Calculated properties

We ran PBEsol on HSE06 geometries on Al on Si's site next to As on Si's site in alpha-quartz SiO2 (space group P3221) (charge -1, spin 1/2, about C1 symmetry, nucleus: Si with 4 O at 1.61 to 1.62 Å, 3.12 Å from the atom with the most spin) (remark: this charge is never the stable one; the isotropic part lacks core polarization) and found that its isotropic hyperfine constant a(²⁹Si) is 0.84 MHz and its silicon-29 dipolar hyperfine coupling constant (A∥ − A_iso)/2 is -1.63 MHz.
We ran r2SCAN on HSE06 geometries on a tellurium-vacancy complex in Si (charge +1, spin 1/2, about Cs symmetry, nucleus: Si with 4 Si at 2.35 to 2.36 Å, 3.83 Å from the atom with the most spin, mean of 2 alike) (remark: the isotropic part lacks core polarization) and found that its isotropic hyperfine constant a(²⁹Si) is -29.3 MHz and its silicon-29 dipolar hyperfine coupling constant (A∥ − A_iso)/2 is -5.02 MHz.
When a silicon–carbon divacancy in 4H-CSi (space group P63mc) (4H polytype, charge 0, spin 1, on the hexagonal site of Si and the quasi-cubic site of C, about Cs symmetry, nucleus: Si with 4 C at 1.83 to 1.90 Å, 1.83 Å from the atom with the most spin, mean of 2 alike) is calculated with DD-PBE0 on HSE06 geometries (remark: the ground state is unsure; the isotropic part lacks core polarization), the isotropic hyperfine constant a(²⁹Si) is 8.47 MHz and the silicon-29 dipolar hyperfine coupling constant (A∥ − A_iso)/2 is -0.38 MHz.
We ran r2SCAN on HSE06 geometries on a silicon–germanium divacancy in zinc-blende GeSi (an ordered alloy, charge -2, spin 1, about Cs symmetry, nucleus: Si with 3 Ge at 2.41 to 2.51 Å, 4.33 Å from the atom with the most spin, mean of 2 alike) (remark: the isotropic part lacks core polarization) and found that its isotropic hyperfine constant a(²⁹Si) is -26.1 MHz and its silicon-29 dipolar hyperfine coupling constant (A∥ − A_iso)/2 is -1.90 MHz.